Formula  System  Theory  Remark  log₁₀(r(TiN(100))/r(SiO2)), T = 150 °C
bare TiN(100) versus amorphous SiO2 with 4.1 OH per nm²  initial uptake of tricarbonyl(trimethylenemethane)ruthenium after the inhibitor pyridine (100 Pa; a layer with a one-molecule gap in each cell wherever it stays), 10 Pa precursor partial pressure  transition-state theory on rev-vdW-DF2//r2SCAN+rVV10 (no better than guessing on published processes)  this method missed its lab check on sticking probabilities; first steps on ideal surfaces, not a film's selectivity; one patch of a glass that a learned potential made; the reference surface relaxed to a lower form; the slab has a lower form; this approach missed its lab check on selectivity; uptake on TiN(100) may be too low  -16.5